Simulation summary

PBE gives Li2BiAsO6 [#146] a volume of 11.5 Å³ per atom.

PBEsol predicts that Li2CdCl4 [#227] has a volume of 21.1 Å³ per atom.

PBE predicts that K2PbP3 [#166] has a volume of 24.5 Å³ per atom.

LDA gives Zn4S3O [P-43m] a volume of 16.7 Å³ per atom.